Calculated properties

When BiRuO4 [P21/c, monoclinic] is calculated with HSE06, the computed band gap is 1.4 eV.
We ran HSE06 on Ni4InSe8 [F-43m, cubic] and found that its computed band gap is 0.0 eV.
When Mg5Rh6Ge [Immm, orthorhombic] is calculated with HSE06, the computed band gap is 0.0 eV.
When Ba3Cu2Fe2O5Se2 [I4/mmm] is calculated with HSE06, the computed band gap is 1.5 eV.
We ran HSE06 on RbKZn2AsP [P3m1, trigonal] and found that its computed band gap is 1.3 eV.
When Cu2MnSiSe4 [Pmn21] is calculated with HSE06, the computed band gap is 2.1 eV.
We ran GW (G0W0 from r²SCAN) on Ti3GeO8 [C222, orthorhombic] and found that its computed band gap is 4.2 eV.
We ran GW (G0W0 from r²SCAN) on KCdAs [P4/nmm] and found that its computed band gap is 1.0 eV.